Simulation summary

1. (100) surface of Si0.5Ge0.5 in the 2×1 reconstruction with one H at each end of every dimer, etch step (*Ge)(*Si)(*SiH)Ge(OH) + H2O(g) → (*Ge)(*Si)Ge(OH)2 + *SiH2 (H2O breaking the Ge-Si dimer bond), at the Ge initially bonded to O (1.81 Å), Si (2.40 Å), Si (2.48 Å) and Ge (2.45 Å), breaking its 2.48 Å bond, 1.22 nm² cell: r2SCAN+rVV10 (remark: one random arrangement of the alloy; so low a frequency is only rough) lower limit of the transition-state imaginary vibrational frequency 144 cm⁻¹
2. H_i near the a-HfO2/1L-WS2 interface, site 0.4 Å deep in the WS2 monolayer from interface 1, bound to 1 O (charge +1) or to 1 Hf (charge -1): HSE06+D3(BJ) (remark: one site in one model; one charge is only metastable; this method missed its lab check; includes rebonding) vertical 0 → +1 transition level above the valence band maximum of monolayer WS2 0.79 eV, structural relaxation energy after vertical charging, q = 0 to q = +1 3.18 eV, ΔQ (+1/0) 5.3 amu^½ Å